Simulation summary

1. 3C-SiC, defect pair of B on the Si site and B on the Si site, 3C polytype, charge -1, Cs symmetry: RPBE at r2SCAN's lattice average distance to 3 neighbouring C atoms from the defect B whose closest C is nearer 1.681 Å, d(B–C) (4th shortest bond at the defect) 1.688 Å